We ran r2SCAN on r2SCAN+rVV10 geometries on a substrate-free ZrO2 film 8 cation layers thick, cut parallel to the (112) plane of the tetragonal P42/nmc crystal (indexed on a 3.6 × 3.6 × 5.2 Å cell, with 1 H2O taken up on each face per 37 Å² cell) (remark: not checked against measurements; it may have no barrier to the lower form; only metastable) and found that its E_rel w.r.t. monoclinic P21/c bulk and H2O(g) at 0 K is 281.1 meV per cation. When a substrate-free HfO2 film 2 cation layers thick, cut parallel to the (110) plane of the tetragonal P42/nmc crystal (indexed on a 3.6 × 3.6 × 5.2 Å cell, with 2 H2O taken up on each face per 26 Å² cell) is calculated with LDA on r2SCAN+rVV10 geometries (remark: not checked against measurements), the E_rel w.r.t. monoclinic P21/c bulk and H2O(g) at 0 K is -414.6 meV per cation and the polymorph energy of the bulk from which the slab was cut, measured from the monoclinic (P21/c) bulk is 114.6 meV per cation. We ran r2SCAN+rVV10 on a slab model of the orthorhombic Pca21 Hf0.5Zr0.5O2 (100) surface (free-standing, 4 cation layers) (polar axis c, Hf and Zr in alternate planes, with 2 H2O taken up on each face per 26 Å² cell) (remark: not checked against measurements) and found that its E_rel w.r.t. monoclinic P21/c bulk and H2O(g) at 0 K is 19.4 meV per cation and its polymorph energy of the bulk from which the slab was cut, measured from the monoclinic (P21/c) bulk is 38.7 meV per cation.